trigonal Ga₂InScO₆ (P3̄m1) (1/1 superlattice) was studied in LDA, where its ΔEf equals -2.60 eV/atom.
Al4P2AsSb (I-4) was studied in GFN1-xTB (tight binding), where its Voigt–Reuss–Hill shear modulus equals 31.46 GPa, its Hill Young's modulus EH equals 82.27 GPa, its C11 equals 97.98 GPa, its C12 equals 57.14 GPa, its C13 equals 58.45 GPa and its C33 equals 96.63 GPa.
Within LDA, TiZrGe (Cmcm) is found to have a calculated Eg of 0.00 eV.
A nanosheet of GeSb₂STe₃ (two monolayers stacked with a 180° twist, tellurium above tellurium) was studied in LDA (remark: doubtful: the k-mesh, or the interpolation on it, may be too coarse), where its work function equals 4.48 eV.